RuPdBaO6 in P312 by DFT (r2SCAN) → E_f -1.33 eV per atom
Rh3PbO6 in Cmmm by DFT (r2SCAN) → E_f -1.01 eV per atom
Sr4Pt2Ga3 in C2/m by DFT (r2SCAN) → E_f -0.67 eV per atom
Au2RhMn in I-4m2 by DFT (r2SCAN) → E_f -0.19 eV per atom
Sn4Cu3NiCa2 in P-4m2 by DFT (r2SCAN) → E_f -0.32 eV per atom
NiFe in P-6m2 by DFT (r2SCAN) → E_f 0.02 eV per atom
Cr5HgSe8 in C2/m by DFT (r2SCAN) → E_f -0.73 eV per atom
Ru4LuB4 in I41/acd by DFT (r2SCAN) → E_f -0.52 eV per atom
KLiSnCl6 in P-31c by r2SCAN+rVV10 → E_f -1.69 eV per atom
ZnLi2I4 in Pnma by r2SCAN+rVV10 → E_f -1.07 eV per atom
CsZn2UCl8 in R-3 by r2SCAN+U → E_f -1.82 eV per atom
LaCaTe2 in P4/mmm by r2SCAN+rVV10 → E_f -1.85 eV per atom
Rb3Pu3VS8 in R-3m by r2SCAN+rVV10 → E_f -1.75 eV per atom
Na2PtF6 in P321 by DFT (r2SCAN) → E_f -2.31 eV per atom
Mg7Y in P-6m2 by DFT (r2SCAN) → E_f 0.00 eV per atom
PtFeSr2O6 in C2/m by r2SCAN+U → E_f -2.03 eV per atom